Calculated properties

DD-r2SCAN predicts that the H-Ca pair (H_i–Ca_Hf) in m-hafnium oxide (N↑ − N↓ equivalent to 0 μB at q = +1 and 1 μB at q = 0, higher-lying local minimum at q = 0) (remark: one charge is never the lowest (negative U); the carrier changes its orbital on the way; one vibration describes it poorly; from an extrapolated curve; such barriers missed their lab check, and real ones can be far lower) has a Marcus barrier for electron capture in charge state +1 of 0.08 eV.

DD-r2SCAN gives Ge on Ti's site in anatase TiO2 in I41/amd (net spin 1 μB at charge +1 and 0 μB at charge 0) (remark: from an extrapolated curve; such barriers missed their lab check, and real ones can be far lower) a Marcus barrier for electron capture in charge state +1 of 0.63 eV.